DFT results

Calculations on monoclinic AlB3PSb3 [Pm] with r2SCAN meta-GGA yield a density of states within about 0.4 eV of the Fermi level of 0.185 states/eV per atom.

Calculations on a hafnium substitutional on zirconium in gamma-ZrH [P42/mmc] (25% Hf) with r2SCAN meta-GGA yield a density of states within about 0.4 eV of the Fermi level of 0.465 states/eV per atom.

Calculations on neutral titanium on the tellurium site in tetragonal Ti4BTe2 [I4/m] (28-atom cell) with DFT (PBEsol) yield a density of states within about 0.4 eV of the Fermi level of 0.904 states/eV per atom.

With DFT-LDA, we obtain for Sr2PtPd3 [R-3m] a density of states within about 0.4 eV of the Fermi level of 0.497 states/eV per atom.

Calculations on neutral arsenic on the sulfur site (site 2 of 2) in monoclinic Sc4SiAsS2 [P2/m] (32-atom cell) with DFT (PBEsol) yield a density of states within about 0.4 eV of the Fermi level of 0.268 states/eV per atom.

With BEEF-vdW, we obtain for a neutral vacant platinum site (next to 8 Fe and 4 Ni) in tetragonal Fe3Pt2Ni3 [P4mm] (32-atom cell) a density of states within about 0.4 eV of the Fermi level of 1.003 states/eV per atom, a spin polarisation near the Fermi level of -52.20 %, a net spin moment of the cell of 43.88 μB and a largest spin moment on one atom of 2.939 μB.

Calculations on a neutral Ir-on-Pt antisite in Mo3IrPtAl3 [R3] (32-atom cell) with DFT (PBEsol) yield a density of states within about 0.4 eV of the Fermi level of 0.806 states/eV per atom.

With DFT (PBEsol), we obtain for neutral copper on the tellurium site (next to 2 Co and 2 Cu) in rhombohedral Co3Cu3Te8 [R-3m] (28-atom cell) a density of states within about 0.4 eV of the Fermi level of 0.505 states/eV per atom.

Calculations on a nickel substitutional on palladium (9-fold site) in hexagonal CaPd4Al6 [P-6m2] (1 in 12) with WC yield a density of states within about 0.4 eV of the Fermi level of 0.350 states/eV per atom.

Calculations on a neutral vacant zirconium site (site 1 of 2) in rhombohedral Zr4NbC5 [R-3m] (30-atom cell) with DFT (PBEsol) yield a density of states within about 0.4 eV of the Fermi level of 0.267 states/eV per atom.

Calculations on D024 TiPd3 with DFT-LDA yield a density of states within about 0.4 eV of the Fermi level of 0.535 states/eV per atom.

With DFT-LDA, we obtain for the neutral arsenic self-interstitial in hexagonal Ca2Cu2AsSb [P-6m2] (24-atom cell) a density of states within about 0.4 eV of the Fermi level of 0.268 states/eV per atom.

Calculations on a neutral vacant silicon site (site 2 of 3) in tetragonal Sr2Pt3AuSi4 [P-4m2] (40-atom cell) with HISS yield a density of states within about 0.4 eV of the Fermi level of 0.361 states/eV per atom.

Calculations on a neutral W interstitial in NbWS2Se2 [P3m1] (48-atom cell) with rVV10 yield a density of states within about 0.4 eV of the Fermi level of 0.478 states/eV per atom.

With r2SCAN+SOC, we obtain for a neutral vacant sulfur site (next to 1 W and 2 Zr) in orthorhombic Zr2WMoS8 [Pmm2] (24-atom cell) a density of states within about 0.4 eV of the Fermi level of 0.435 states/eV per atom.

Calculations on TaCoAl5 [P4/mmm] with WC yield a density of states within about 0.4 eV of the Fermi level of 0.480 states/eV per atom.

Calculations on monoclinic Tl3CdBi [P21/m] with r2SCAN meta-GGA yield a density of states within about 0.4 eV of the Fermi level of 0.433 states/eV per atom.

With HSE06 hybrid DFT, we obtain for a neutral Ir-on-V antisite in VWIr2 [P4/mmm] (32-atom cell) a density of states within about 0.4 eV of the Fermi level of 0.460 states/eV per atom.

Calculations on monoclinic V3Co7 [C2/m] with DFT (PBEsol) yield a density of states within about 0.4 eV of the Fermi level of 1.022 states/eV per atom.

Calculations on a neutral hydrogen interstitial defect in orthorhombic Ca2GaAl [Cmcm] (32-atom cell) with HSE06 hybrid DFT yield a density of states within about 0.4 eV of the Fermi level of 0.437 states/eV per atom.

Calculations on orthorhombic MnNb2Ge [Ama2] with HSE06 hybrid DFT (remark: doubtful: a missing or small moment may come from starting with too little spin, or none) yield a density of states within about 0.4 eV of the Fermi level of 0.403 states/eV per atom, a shear modulus (Hill average) of 99.36 GPa, a Young's modulus (Hill average) of 257.3 GPa, a highest zone-centre vibration of the computed cell of 339.4 cm⁻¹ and an energy of mixing from Mn3Ge and Nb3Ge in the Pm-3n structure of 419.7 meV/atom.

Calculations on InAl5 [P4/mmm] with r2SCAN+SOC yield a density of states within about 0.4 eV of the Fermi level of 0.407 states/eV per atom.

With DFT (PBEsol), we obtain for NiAs-type AlAs [P63/mmc] (remark: doubtful) a density of states within about 0.4 eV of the Fermi level of 0.263 states/eV per atom.

Calculations on monoclinic LiGa23Ge3 [C2] with r2SCAN meta-GGA yield a density of states within about 0.4 eV of the Fermi level of 0.366 states/eV per atom.

Calculations on a cadmium substitutional on copper in orthorhombic SrCuO2 [Cmcm] (1 in 8) with r2SCAN meta-GGA yield a density of states within about 0.4 eV of the Fermi level of 0.214 states/eV per atom.

Calculations on a neutral vacant iridium site in hexagonal Hf3Ir2Au3 [P-62m] (24-atom cell) with optB86b-vdW yield a density of states within about 0.4 eV of the Fermi level of 0.579 states/eV per atom.

Calculations on Ca substituting for Zr (6-fold site) in Zr3AlC2 MAX phase [P63/mmc] (1 in 18) with DFT-LDA yield a density of states within about 0.4 eV of the Fermi level of 0.346 states/eV per atom.

Calculations on B2 NiMn with DFT-LDA yield a density of states within about 0.4 eV of the Fermi level of 0.914 states/eV per atom, a spin polarisation near the Fermi level of -34.04 % and a largest spin moment on one atom of 3.372 μB.

With DFT (PBEsol), we obtain for a neutral vacant tin site in orthorhombic Cu4In3Sn [Pmm2] (32-atom cell) a density of states within about 0.4 eV of the Fermi level of 0.326 states/eV per atom.

With DFT-LDA, we obtain for a ruthenium substitutional on iridium in tetragonal Sr2IrCoSi2 [P-4m2] (1 in 4) a density of states within about 0.4 eV of the Fermi level of 0.573 states/eV per atom.

Calculations on trigonal Pt2SSe3 [P3m1] with optB88-vdW (remark: doubtful: the average over energy may be far from the value at the Fermi level itself, and can even change the other way) yield a density of states within about 0.4 eV of the Fermi level of 0.198 states/eV per atom.

Calculations on Cr4AlB6 MAB phase with DFT-LDA yield a density of states within about 0.4 eV of the Fermi level of 0.546 states/eV per atom.